Computed values

At the PBEsol level, CaY3In8 (space group R3m) shows a formation energy from the elements of -0.41 eV atom⁻¹. According to PET-OMat-S (machine-learned potential), Al3Cu4Ta (space group P4/mmm) has a formation energy from the elements of -0.15 eV atom⁻¹. At the PBEsol level, Fe2Ni12GaGe (space group I4/mmm) shows a formation energy from the elements of -0.20 eV atom⁻¹. According to PBEsol, NiRuVHf (space group P4mm) has a formation energy from the elements of -0.32 eV atom⁻¹.